| crystal | system | functional | remark | result |
|---|---|---|---|---|
| a-SiO2 functionalized with OH at 4.1 groups/nm² | N atom (in a molecule with no bond to the surface; bonded to 2 C; accepting an H bond from O) of intact adsorbed 1,2,4-triazole, adsorbed at a surface density of 0.69 × 10¹⁴ per cm² | PBEsol ΔSCF on r2SCAN+rVV10 geometries | not checked against measurements; one small patch, and a learned potential made the glass; the surface is metastable, as it has a lower form | core-level N 1s binding-energy shift (relative to N bonded to 2 C in gaseous triazole) 0.29 eV |
| bare α-Al2O3 (0001) substrate | N atom (in C4H12NSi; bonded to 2 C and Si, and to Al of the surface) of the adsorbed product of the step SiMe2(NMe2)2 → SiMe2(NMe2)* + NMe2*, adsorbed at a surface density of 0.73 × 10¹⁴ per cm² | HSE06 ΔSCF on r2SCAN+rVV10 geometries | not checked against measurements; the product may have lower forms | ΔBE(N 1s) relative to N bonded to 2 C and 1 Si in Me2Si(NMe2)2(g) 1.01 eV |
| SiO2 on the Si3N4 substrate | N atom (bonded to 3 Si at 1.69 to 1.78 Å; 2.9 Å from the defect's centre; 6.5 Å into the amorphous Si3N4 from the interface) at an N vacancy (charge -1; 4.6 Å into the amorphous Si3N4 from the interface) in a stack | r2SCAN ΔSCF on HSE06 geometries | atoms' shifts narrowly missed their lab check; one small model of the interface | N 1s CLS vs. the same atom with the defect absent -0.42 eV |
| Al2O3 on Al0.25Ga0.75N(0001) | N atom (bonded to 1 Al at 1.87 Å and 3 Ga at 1.94 to 1.97 Å; 3.3 Å from the defect's centre; 6.1 Å into the Al0.25Ga0.75N from the interface at the N face (000-1) of Al0.25Ga0.75N) at an N vacancy (charge 0; spin moment 1 μB; 6.1 Å into the Al0.25Ga0.75N from the interface at the N face (000-1) of Al0.25Ga0.75N) in a stack | HSE06 ΔSCF | atoms' shifts narrowly missed their lab check; one small model of the interface; the glass has partly ordered; the mean of any spin-split line | E_B(N 1s) − ⟨E_B⟩(N 1s inside defect-free Al0.25Ga0.75N) -0.28 eV |